Calculated properties

Hf$_{3}$S$_{4}$Se$_{2}$ in P31m, trigonal by r²SCAN+D3(BJ)+SOC => reciprocal of the direction-averaged inverse hole effective mass 0.339 m0
AsBe$_{4}$N$_{6}$Sb in Cm, monoclinic by WC => reciprocal of the direction-averaged inverse hole effective mass 0.690 m0
AlGaS$_{4}$Sr in I222, orthorhombic by MS1 => reciprocal of the direction-averaged inverse hole effective mass 0.952 m0, energy relative to the composition-weighted average of SrAl$_{2}$S$_{4}$ and SrGa$_{2}$S$_{4}$ in their I422 forms 0.236 meV per atom
Na2Li2V4SeS7 in Cm by r2SCAN meta-GGA => reciprocal of the direction-averaged inverse hole effective mass 1.087 m0, energy relative to the composition-weighted average of NaLiV$_{2}$S$_{4}$ and NaLiV$_{2}$Se$_{4}$ in their P-3m1 forms 4.677 meV per atom
BeHgPb$_{2}$S$_{4}$ in P-42m, tetragonal by r2SCAN meta-GGA => reciprocal of the direction-averaged inverse hole effective mass 0.540 m0, median photon energy hν for optical transitions 4.315 eV
C$_{7}$Ge$_{3}$HfSi$_{3}$ in Cm, monoclinic by r2SCAN meta-GGA (remark: doubtful) => reciprocal of the direction-averaged inverse hole effective mass 0.564 m0
As$_{2}$Ge$_{2}$KNa in P3m1, trigonal by r2SCAN meta-GGA => reciprocal of the direction-averaged inverse hole effective mass 0.318 m0
SrCa3Ge2S8 in C2 by LMBJ => reciprocal of the direction-averaged inverse hole effective mass 1.114 m0
BiMgO$_{3}$ in R-3, rhombohedral by DFT-LDA => reciprocal of the direction-averaged inverse hole effective mass 1.708 m0
C$_{2}$SiTi in P3m1, trigonal by DFT (PBEsol) => reciprocal of the direction-averaged inverse hole effective mass 0.330 m0, polycrystalline shear modulus in the Voigt-Reuss-Hill approximation 77.23 GPa, Young's modulus (Voigt–Reuss–Hill average) 202.7 GPa, elastic stiffness constant C$_{11}$ 346.5 GPa, elastic stiffness constant C$_{12}$ 134.0 GPa
As$_{3}$BrCa$_{2}$O$_{12}$Pb$_{3}$ in P6$_{3}$/m, hexagonal by DFT (PBEsol) => reciprocal of the direction-averaged inverse hole effective mass 1.196 m0, polycrystalline shear modulus in the Voigt-Reuss-Hill approximation 27.02 GPa, Young's modulus (Voigt–Reuss–Hill average) 71.06 GPa, elastic stiffness constant C$_{11}$ 93.68 GPa, elastic stiffness constant C$_{12}$ 33.88 GPa, elastic stiffness constant C$_{13}$ 52.12 GPa
AsCuLiRb in P2$_{1}$/m, monoclinic by DFT (PBEsol) (remark: doubtful) => reciprocal of the direction-averaged inverse hole effective mass 0.267 m0